{"compound": "NaAg2TiF7", "space_group": "Cm", "method": "G0W0+BSE", "binding energy of the lowest direct exciton [eV]": 1.554, "energy of the lowest bright exciton [eV]": 3.212, "refractive index at 589 nm with excitons": 1.732}
{"compound": "TiO2-II", "space_group": "Pbcn", "method": "HSE06+BSE", "binding energy of the lowest direct exciton [eV]": 0.439, "energy of the lowest bright exciton [eV]": 3.787, "refractive index at 589 nm with excitons": 2.652, "experiment": "TiO2 (anatase, I41/amd): refractive index 2.5612 (at 589.3 nm); TiO2 (rutile, P42/mnm): exciton binding energy 4 meV (1.6 K, approximate, 1s exciton peak below main edge, wavelength-modulated optical absorption)"}
{"compound": "AlB2N3", "space_group": "#36", "method": "HSE06+BSE", "binding energy of the lowest direct exciton [eV]": 0.443, "refractive index at 589 nm with excitons": 2.163}
{"compound": "MgGa2As2O7", "space_group": "R32", "method": "HSE06+BSE", "binding energy of the lowest direct exciton [eV]": 0.875, "energy of the lowest bright exciton [eV]": 4.518, "refractive index at 589 nm with excitons": 1.982}
{"compound": "LiGeF3", "space_group": "#160", "method": "HSE06+BSE", "binding energy of the lowest direct exciton [eV]": 1.188, "energy of the lowest bright exciton [eV]": 5.013, "refractive index at 589 nm with excitons": 1.775}
{"compound": "AlBN2", "space_group": "#31", "method": "HSE06+BSE", "binding energy of the lowest direct exciton [eV]": 0.342, "refractive index at 589 nm with excitons": 2.199}
{"compound": "ScHfTaO6", "space_group": "#102", "method": "HSE06+BSE", "binding energy of the lowest direct exciton [eV]": 0.504, "refractive index at 589 nm with excitons": 2.244}
{"compound": "Li2ZnI4", "space_group": "#65", "method": "HSE06+BSE", "binding energy of the lowest direct exciton [eV]": 0.441, "refractive index at 589 nm with excitons": 2.347}
{"compound": "Sc6YBiO12", "space_group": "#148", "method": "HSE06+BSE", "binding energy of the lowest direct exciton [eV]": 0.542, "energy of the lowest bright exciton [eV]": 3.623, "refractive index at 589 nm with excitons": 2.263}
{"compound": "SnHfGe2O7", "space_group": "C2", "method": "HSE06+BSE", "binding energy of the lowest direct exciton [eV]": 0.488, "energy of the lowest bright exciton [eV]": 3.652, "refractive index at 589 nm with excitons": 2.256}
{"compound": "Hf2N2S", "space_group": "#71", "method": "HSE06+BSE", "binding energy of the lowest direct exciton [eV]": 0.265, "energy of the lowest bright exciton [eV]": 2.912, "refractive index at 589 nm with excitons": 2.881}
{"compound": "AlSbO4", "space_group": "#152", "method": "HSE06+BSE", "binding energy of the lowest direct exciton [eV]": 1.523, "energy of the lowest bright exciton [eV]": 3.660, "refractive index at 589 nm with excitons": 1.766}
{"compound": "SrBaO4", "space_group": "#5", "system": "on the lattice of SrCaO4", "method": "HSE06+BSE", "binding energy of the lowest direct exciton [eV]": 1.016, "refractive index at 589 nm with excitons": 1.926}
{"compound": "Ca2ZrMnO6", "space_group": "#225", "method": "HSE06+BSE", "remark": "not the ground state", "binding energy of the lowest direct exciton [eV]": 0.971, "refractive index at 589 nm with excitons": 2.280}
{"compound": "KAuICl", "space_group": "#160", "method": "G0W0+BSE", "binding energy of the lowest direct exciton [eV]": 2.073, "refractive index at 589 nm with excitons": 1.688}
{"compound": "CaF2", "space_group": "Fm-3m", "system": "+1% biaxial strain in the (110) plane", "method": "HSE06+BSE", "binding energy of the lowest direct exciton [eV]": 1.318, "energy of the lowest bright exciton [eV]": 8.213, "refractive index at 589 nm with excitons": 1.573, "experiment": "unstrained CaF2 (Fm-3m): exciton binding energy 1 eV (single crystal, from exciton peak to conduction band bottom, spectra accuracy about 0.6 eV, X-ray emission/quantum yield spectra); unstrained CaF2 (fluorspar, Fm-3m): refractive index 1.434 (at 589 nm)"}